Computed values

At the r2SCAN+rVV10 level, the band of the Si-O stretch of OH bonded to Si (2 modes per cell) at the reacting site before the step Hf-O-H* + SiCl4 → Hf-O-SiCl3* + HCl (earlier: HfCl4 binds at O-H and loses Cl as HCl, then H2O replaces the grafted group's Cl with OH, releasing HCl (three times)) on α-cristobalite SiO2(101) with 4.9 single silanols per nm² (1.6 nm² cell) shows an average bond length for the stretching mode of 1.615 Å, an interatomic force constant along the bond axis, from the Cartesian Hessian of 28.1 eV/Å² and a relative contribution of the named vibration to the band of 68 %.